DFT results

Mg<sub>3</sub>CdZn<sub>2</sub>O<sub>6</sub> (space group Pm, #6), Cd<sub>Mg</sub><sup>×</sup> (site 1 of 3), cell size N<sub>atoms</sub> = 24
functional: HSE06@PBE
calculated widest gap near the Fermi level: 2.603 eV
calculated gap between filled and empty levels: 2.603 eV

BiSbTe<sub>3</sub>, nanosheet, biaxial strain ε<sub>∥</sub> = +3%
functional: HSE06
calculated widest gap near the Fermi level: 0.864 eV
calculated gap between filled and empty levels: 0.864 eV

Sn<sub>2</sub>SO<sub>3</sub> (space group R-3m, #166), Sn<sub>i</sub><sup>×</sup>, cell size N<sub>atoms</sub> = 24
functional: HSE06@PBE
calculated widest gap near the Fermi level: 1.291 eV
calculated gap between filled and empty levels: 1.291 eV

Ge<sub>2</sub>Si (space group Cm, #8), V<sub>Ge</sub><sup>×</sup> (next to 4 Ge), cell size N<sub>atoms</sub> = 30
functional: r2SCAN
calculated widest gap near the Fermi level: 0.318 eV
calculated gap between filled and empty levels: 0.000 eV